Relaxed structures from a DFT study of HfCp2Cl2 adsorbed on amorphous HfO2 with 6.7 OH per nm²

They can include metastable forms and reference structures, such as a clean host or a free molecule. Learned potentials proposed many of the starting structures, and made any amorphous part.

A slab (C10Cl2H24Hf29O63), relaxed in r2SCAN+rVV10 with the first 49 atoms held:
128
Lattice="11.0452 0 0 -0.3012 10.8186 0 0 0 34" pbc="T T F"
H 3.936 6.808 5
O 4.146 7.473 5.655
H 0.503 1.544 6.021
H 2.618 3.776 6.006
O 1.034 0.885 6.479
O 1.971 3.436 6.627
H 6.892 8.544 6.691
O 1.544 9.102 6.869
O 9.528 8.735 7.066
Hf 3.057 7.979 7.209
H 4.377 10.627 7.22
O 2.018 6.307 7.3
O 4.565 9.685 7.311
O 6.901 8.257 7.61
Hf -0.088 9.996 7.559
O 10.165 4.413 7.75
Hf 2.333 1.742 7.914
O 4.261 1.958 7.916
Hf 1.026 4.792 7.981
H 6.879 6.044 7.958
O 9.872 0.572 8.287
O 6.962 5.309 8.578
O 7.571 2.533 8.751
Hf 8.725 8.243 8.782
O 1.72 0.124 8.932
Hf 5.617 9.168 9.042
O 1.548 3.061 9.13
Hf 8.717 4.309 9.109
O 3.958 7.954 9.117
Hf 5.618 2.347 9.356
O 9.403 6.454 9.389
O 10.53 9.066 9.431
O 5.564 0.263 9.567
Hf 8.797 1.012 9.78
O 7.66 9.826 9.836
O 0.983 5.385 9.872
O 5.046 4.194 9.951
O 6.887 7.56 9.973
O 9.74 2.813 10.215
Hf 6.206 5.764 10.69
O 1.466 8.172 10.661
Hf 0.733 10.249 10.7
Hf -0.152 6.857 10.828
Hf 0.517 3.438 10.92
O 7.726 4.499 10.956
O 4.279 2.079 11.061
O 6.846 1.814 11.203
Hf 3.387 7.977 11.179
O 5.192 9.052 11.168
O 9.989 0.151 11.238
O 0.995 1.481 11.344
O 4.169 6.112 11.325
Hf 5.162 0.302 11.641
O 10.3 5.037 11.594
O 2.801 10.172 11.555
Hf 4.02 4.008 11.753
O 9.408 8.085 11.8
Hf 7.381 8.698 11.754
O 2.088 3.863 12.171
O 6.723 6.892 12.47
O 6.687 10.451 12.515
Hf 7.474 3.128 12.604
O 5.757 4.238 12.61
O 0.457 9.9 12.732
O 0.398 6.86 12.922
Hf 10.795 1.063 12.977
O 8.855 1.702 13.157
O -0.07 3.153 13.226
O 3.026 8.105 13.246
O 4.42 0.176 13.531
Hf 10.226 5.139 13.58
O 8.27 4.73 13.76
Hf 10.165 8.585 13.755
Hf 2.255 10.084 13.76
H 5.786 4.881 13.923
O 7.953 8.759 13.85
O 3.201 5.177 14.026
O 1.564 1.221 14.092
O 6.569 1.866 14.091
Hf 7.936 0.159 14.155
Hf 1.864 3.323 14.175
O 3.892 2.842 14.366
Hf 7.435 6.692 14.379
Hf 1.945 6.795 14.376
O 9.645 10.523 14.391
O 9.476 6.827 14.636
O 0.748 5.048 14.835
O 5.878 5.318 14.844
O 0.999 8.612 14.868
Hf 4.953 1.308 15.112
O 3.135 10.65 15.713
O 6.253 10.685 15.709
Hf 4.21 4.637 15.814
Cl 9.08 2.607 16.043
O 6.72 7.583 16.024
H 6.16 9.76 16.003
O 2.986 6.446 16.168
O 2.336 3.602 16.284
H 0.025 0.513 16.445
H 2.57 10.631 16.491
O 5.083 2.784 16.633
H 1.683 4.239 16.595
H 6.128 7.077 16.6
H 10.721 5.125 16.865
H 3.186 6.907 16.986
H 5.721 2.767 17.358
C 10.97 0.64 17.515
O 4.912 5.477 17.525
H 8.167 5.331 17.633
C 10.344 4.913 17.857
H 1.606 2.009 18.005
H 8.831 10.288 17.966
H 5.495 5.004 18.121
C 9.947 0.087 18.314
C 0.751 1.437 18.341
C 8.991 5.025 18.263
Hf 9.589 2.571 18.385
H 1.115 4.279 18.977
C 0.05 4.458 18.961
Cl 7.334 2.004 19.084
C 8.911 4.66 19.622
C 10.16 0.509 19.652
C 0.257 1.338 19.672
C 10.204 4.286 20.056
H 8.013 4.621 20.217
H 9.536 0.262 20.498
H 0.685 1.811 20.543
H 10.47 3.964 21.051

A slab (C10Cl2H24Hf29O63), relaxed in r2SCAN+rVV10 with the first 49 atoms held:
128
Lattice="11.0452 0 0 -0.3012 10.8186 0 0 0 34" pbc="T T F"
H 3.936 6.808 5
O 4.146 7.473 5.655
H 0.503 1.544 6.021
H 2.618 3.776 6.006
O 1.034 0.885 6.479
O 1.971 3.436 6.627
H 6.892 8.544 6.691
O 1.544 9.102 6.869
O 9.528 8.735 7.066
Hf 3.057 7.979 7.209
H 4.377 10.627 7.22
O 2.018 6.307 7.3
O 4.565 9.685 7.311
O 6.901 8.257 7.61
Hf -0.088 9.996 7.559
O 10.165 4.413 7.75
Hf 2.333 1.742 7.914
O 4.261 1.958 7.916
Hf 1.026 4.792 7.981
H 6.879 6.044 7.958
O 9.872 0.572 8.287
O 6.962 5.309 8.578
O 7.571 2.533 8.751
Hf 8.725 8.243 8.782
O 1.72 0.124 8.932
Hf 5.617 9.168 9.042
O 1.548 3.061 9.13
Hf 8.717 4.309 9.109
O 3.958 7.954 9.117
Hf 5.618 2.347 9.356
O 9.403 6.454 9.389
O 10.53 9.066 9.431
O 5.564 0.263 9.567
Hf 8.797 1.012 9.78
O 7.66 9.826 9.836
O 0.983 5.385 9.872
O 5.046 4.194 9.951
O 6.887 7.56 9.973
O 9.74 2.813 10.215
Hf 6.206 5.764 10.69
O 1.466 8.172 10.661
Hf 0.733 10.249 10.7
Hf -0.152 6.857 10.828
Hf 0.517 3.438 10.92
O 7.726 4.499 10.956
O 4.279 2.079 11.061
O 6.846 1.814 11.203
Hf 3.387 7.977 11.179
O 5.192 9.052 11.168
O 9.987 0.151 11.239
O 0.994 1.48 11.343
O 4.168 6.112 11.325
Hf 5.161 0.301 11.64
O 10.3 5.038 11.595
O 2.801 10.173 11.556
Hf 4.02 4.007 11.754
O 9.408 8.085 11.8
Hf 7.381 8.697 11.754
O 2.089 3.863 12.17
O 6.722 6.893 12.47
O 6.687 10.451 12.514
Hf 7.474 3.129 12.604
O 5.757 4.238 12.61
O 0.457 9.9 12.732
O 0.397 6.861 12.923
Hf 10.795 1.063 12.978
O 8.855 1.704 13.16
O -0.069 3.153 13.222
O 3.025 8.105 13.246
O 4.422 0.174 13.531
Hf 10.225 5.139 13.581
O 8.269 4.732 13.757
Hf 10.164 8.585 13.755
O 7.953 8.759 13.85
Hf 2.255 10.085 13.76
H 5.784 4.881 13.921
O 3.201 5.178 14.026
O 1.566 1.221 14.09
O 6.57 1.867 14.093
Hf 7.934 0.158 14.153
Hf 1.864 3.323 14.174
O 3.892 2.843 14.361
Hf 7.434 6.691 14.378
Hf 1.944 6.796 14.376
O 9.643 10.523 14.392
O 9.476 6.827 14.637
O 0.748 5.048 14.835
O 5.876 5.319 14.842
O 0.998 8.613 14.868
Hf 4.952 1.311 15.11
O 3.134 10.653 15.713
O 6.256 10.689 15.711
Hf 4.209 4.639 15.814
Cl 9.117 2.648 16.041
O 6.722 7.581 16.026
H 6.161 9.765 16.006
O 2.984 6.447 16.169
O 2.336 3.6 16.282
H 10.949 0.441 16.471
H 2.566 10.636 16.489
O 5.08 2.786 16.63
H 1.68 4.235 16.593
H 6.128 7.075 16.601
H 10.714 5.16 16.884
H 3.184 6.907 16.987
H 5.717 2.771 17.356
C 10.884 0.604 17.538
O 4.913 5.479 17.523
H 8.173 5.378 17.685
H 1.567 1.95 17.935
C 10.348 4.941 17.878
H 5.496 5.006 18.12
H 8.733 10.315 18.084
C 0.712 1.406 18.314
C 9.001 5.058 18.302
C 9.875 0.104 18.386
Hf 9.583 2.598 18.391
H 1.127 4.274 18.968
C 0.064 4.465 18.967
Cl 7.308 2.063 19.06
C 10.139 0.564 19.703
C 0.26 1.358 19.661
C 8.935 4.677 19.657
C 10.229 4.288 20.071
H 8.043 4.638 20.262
H 0.728 1.846 20.502
H 9.537 0.36 20.576
H 10.504 3.952 21.059
